We ran r2SCAN+rVV10 on one Ti atom on free-standing monolayer 1T-PtSe2 with one Pt vacancy (where it lands from below) (remark: this method missed its lab check; the atom pulls one of the sheet's from its place) and found that its signed height from the midplane of the layer, positive above is -1.27 Å.
When an O atom (bonded to 1 Ga and 2 Zn; 3.22 Å from the defect) at an O vacancy (charge +2; the missing O was bonded to 2 In and 1 Zn; nearest metals Zn at 2.0 Å, In at 2.1 Å, In at 2.3 Å, Zn at 2.7 Å and Zn at 3.1 Å) in amorphous InGaZnO4 is calculated with r2SCAN (remark: not checked against measurements; a learned potential made the glass; without the cell's charged background, about 0.2 eV higher per unit of positive charge; with the core hole its sign may differ), the initial-state O 1s core-level binding energy shift relative to the O average in the defect-free film is -0.03 eV and the initial-state O 1s core-level binding energy shift relative to the same atom in the defect-free structure is 0.15 eV.
When pseudomorphically strained In0.5Ga0.5P layer on GaAs(001) (interface ID: 2) is calculated with HSE06 (remark: the alloy is an ordered stand-in; not checked against measurements), the conduction band offset (CBM of In0.5Ga0.5P less that of GaAs) is 0.15 eV.
We ran optB88-vdW//rev-vdW-DF2 on the splitting of adsorbed AlH(CH3)2 into adsorbed Al(CH3)2 and one hydrogen adatom on the Al-terminated (001) face of theta-phase CuAl2 precovered with copper at an areal density of 21.9 atoms/nm² (A = 1.46 nm²) (remark: the same calculation in rev-vdW-DF2 missed its lab check on clean surfaces' barriers; the surface itself rearranges; the layer rearranges into a lower form than its reference; it may split as it lands; the layer has a lower arrangement that the search missed; the barrier may be too high, as the path starts above the reactants' lowest state; counts from the reactant's rearranged layer; the layer is metastable; the top lies below the separated reactants or products) and found that its intrinsic activation energy of the surface step, from the adsorbed reactant is 0.52 eV.
When an O atom (bonded to 1 Ga and 2 Zn; 2.79 Å from the defect) at an O vacancy holding one H (charge -1; as H on metal; the missing O was bonded to 2 Ga and 1 Zn; nearest metals Ga at 1.8 Å, Zn at 1.9 Å, Ga at 2.7 Å, Ga at 3.1 Å and Ga at 3.4 Å) in non-crystalline In–Ga–Zn oxide with [In]:[Ga]:[Zn] = 1:1:4 is calculated with r2SCAN (remark: such values missed their lab check; a learned potential made the glass; it may ionize in a larger cell; metals trap two of the electrons, and in HSE06 such forms are almost never as stable as charge +1), the ¹⁷O quadrupole coupling C_Q (eQV_zz/h) is -3.99 MHz and the quadrupolar asymmetry parameter ηQ is 0.82.
We ran r2SCAN on polar Pca2₁ ZrO2 containing Ca on 6.25% of cation sites together with compensating O-site vacancies on 3.12% of O sites (zero stress, single Zr30Ca2O62 SQS, lowest-energy unconstrained switching path found, 32 f.u. reversed) (remark: not checked against measurements; the polar phase is strongly distorted) and found that its ΔEsw (switching barrier) is 19.6 meV per formula unit.
We ran ωB97M-V//ωB97X-D3(BJ) on gaseous Rh(acac)(C2H4)2 (name: (acetylacetonato)bis(ethylene)rhodium) and found that its Rh 4d character of the added electron's orbital in the geometry-optimised anion is 69 %, its C 2p character of the added electron's orbital in the geometry-optimised anion is 12 %, its O 2p character of the added electron's orbital in the geometry-optimised anion is 9 %, its Rh 5s character of the added electron's orbital in the geometry-optimised anion is 5 % and its r_rms (added-electron orbital, anion at its optimized geometry) is 1.5 Å.
When atomic F adsorbed on bare InAs(110) (coverage 0.64 per nm²) is calculated with rev-vdW-DF2//r2SCAN+rVV10 (remark: the same calculation in r2SCAN+rVV10 missed its lab check; a self-trapped state could be lower; the gap nearly closes, so it's sensitive to the cell and method), the binding energy to the surface (negative if bound) is -3.72 eV and the adsorption energy relative to ½ F2 is -2.54 eV.
We ran DD-RSH-CAM on a Cr interstitial defect (Cr_{i}) in HfZrO4 (Cmmm, No. 65) (remark: a lower state may be missing; less sure for a partly filled d or f shell; this method missed its lab check) and found that its (+/0) charge transition level above the VBM is 6.13 eV and its (+/0) charge transition level below the CBM is 0.33 eV.
We ran RPBE//rev-vdW-DF2 on RuAl (110) (Pm-3m, No. 221) (remark: not checked against measurements) and found that its E_surf is 2.04 J/m².
We ran HSE06 on r2SCAN geometries on 1.5×10²¹ cm⁻³ Te-doped Si3Ge (P-4m2 host, Si-site dopant fraction 4.17%) (ordered alloy, periodic array of neutral dopants, site beside 2 Si and 2 Ge, at the undoped r2SCAN lattice, site symmetry mm2, no spin-orbit coupling) (remark: not checked against measurements; another form is close in energy, and other methods may prefer it) and found that its Fermi level position above the conduction band edge of the undoped host in the rigid-band approximation (RBA) at the same electron count is 0.723 eV and its g(EF) of the undoped host in the rigid-band model at equal electron concentration is 9.5e+21 per eV per cm³.
When the gas-phase DEA reaction GeBr2I + e⁻ → GeBr2 + I⁻ is calculated with ωB97M-V//ωB97X-D3(BJ) (remark: not checked against measurements), the thermodynamic threshold energy at 0 K is -2.16 eV.
When the reaction O-H* + MoO2Cl2 → O-MoO2Cl* + HCl at a full inhibitor layer of butanal (bound by butanal + H* → C4H9O*; 3.0 per nm²) on hydroxylated m-ZrO2(-111) with 4.5 bridging OH/nm² (supercell area of 1.33 nm²) is calculated with rev-vdW-DF2//r2SCAN+rVV10 (remark: not checked against measurements; a lower path may exist; from a constrained structure, not a true saddle; the top may be a constrained point on the way into the layer), the TS energy relative to separated reactants is -0.19 eV and the change in transition-state energy due to the inhibitor (inhibited − uninhibited, most favorable site on each) is 1.53 eV.
We ran one-shot HSE06 on r2SCAN+rVV10 orbitals and geometries on a free-standing (0001) film of 4 cation layers cut from layered hexagonal (P63/mmc) AlN (3.3 x 3.3 x 4.1 Å reference cell for hkl, uncovered surfaces) (remark: not checked against measurements) and found that its E_surf (mean of both faces) is 0.89 J/m², its E − E_bulk(wurtzite, P63mc) is 486.5 meV per cation and its energy of the crystal that it was cut from relative to the bulk wurtzite (P63mc) phase is 227.3 meV per cation.
When Au on W's site at the top of the slip by 1/2[11-1] on (112) in W (Im-3m) is calculated with r2SCAN, the Bader charge on Au at the site closest to the fault plane is -1.07 e, the nearest-neighbor distance of Au on the site nearest the fault plane is 2.726 Å, the gold Bader net charge away from the fault (bulk-like site) is -1.07 e, the Au nearest-neighbour distance far from the fault plane is 2.792 Å and the relaxation volume at a bulk-like site far from the fault plane is 1.4 Å3.
We ran RPBE//rev-vdW-DF2 on the reaction MoOCl4(g) + 2 chd(g) → Mo(s) + 2 C6H6(g) + 1/2 O2(g) + 4 HCl(g) (chd: 1,3-cyclohexadiene) (remark: this method missed its lab check, putting depositions too far uphill) and found that its ZPE-uncorrected reaction energy (electronic energies only) is 2.52 eV, its ΔG at 200 °C with each gas at 1 bar is -0.04 eV, its ΔG at 300 °C with each gas at 1 bar is -0.48 eV and its ΔG at 400 °C with each gas at 1 bar is -0.94 eV.